DFT results

compound, space group, system, functional, remark, result
PtSr2I, -, "(010) film, ~9 Å thick, indexed on the ordered crystal's axes", r2SCAN, -, calculated band gap 0.00 eV
tetragonal ordered Cd0.5Zn0.5O, P-4m2, "neutral O-site vacancy (V_O) (next to 4 Cd), 32-atom simulation cell", HSE06, -, calculated widest gap near the Fermi level 1.885 eV; calculated gap between filled and empty levels 1.885 eV
triclinic Ga2CuS3Br, P1, -, r2SCAN, -, electron effective mass 0.26 m_e
tetragonal NiPdMg2, P4/mmm, "substitutional Sn impurity at the Mg site (Sn_Mg), substituted fraction x = 1/16", r2SCAN, -, density of states within about 0.4 eV of the Fermi level 0.385 states/eV per atom
rhombohedral B2NP, R3m, "neutral B-site vacancy (V_B) (site 4 of 4), 32-atom simulation cell", PBEsol, -, density of states within about 0.4 eV of the Fermi level 0.164 states/eV per atom
trigonal RuI3, P-31m, -, rVV10, -, density of states within about 0.4 eV of the Fermi level 1.030 states/eV per atom; spin polarisation near the Fermi level -26.78 %; largest spin moment on one atom 0.516 μB
tetragonal Al4Ti2Hf (101), I4/mmm, 8.3 Å thin film, HSE06, -, calculated band gap 0.00 eV
orthorhombic Al2InAs3, Cmc21, -, HSE06, -, volume 24.6 Å³/atom
ZrInTe, P4/nmm, "Se substituting for Te, 1 in 8", HSE06, -, density of states within about 0.4 eV of the Fermi level 0.411 states/eV per atom
hexagonal Bi2Ge3O9, P63/m, "substitutional Ti impurity at the Ge site (Ti_Ge), substituted fraction x = 1/6", r2SCAN+rVV10, -, lattice constant a 6.992 Å; lattice constant c 9.864 Å; mean distance from the doped site to its 4 nearest neighbours 1.806 Å; change in volume per atom 1.468 %
orthorhombic MoZr11Hf4C8N8, Fmm2, -, r2SCAN, -, lattice constant a 9.183 Å; lattice constant b 13.08 Å; lattice constant c 13.10 Å
Zr9Mo4O3, P63/mmc, "Hf substituting for Zr (14-fold site), 1 in 18", r2SCAN, -, lattice constant a 8.650 Å; lattice constant c 8.479 Å; mean distance from the doped site to its 2 nearest neighbours 2.209 Å; change in volume per atom -0.209 %
monoclinic Sc3Sb2Te, C2/m, "substitutional Sn impurity at the Sb site (Sn_Sb), substituted fraction x = 1/10", MS1, -, density of states within about 0.4 eV of the Fermi level 0.339 states/eV per atom
monoclinic CoPS (010), P21/c, 5.3 Å thin film, LDA, doubtful: the gap is so narrow that the bands may be crossed or inverted, calculated smallest direct gap 0.246 eV
BaGaP2O8, C2/m, "S substituting for P, 1 in 8", HSE06, doubtful: it includes the strain energy of another functional's geometry, substitution energy 0.49 eV
Mg2Sn5, P4/mbm, "(101) surface, 7.7 Å film", HSE06, -, calculated band gap 0.00 eV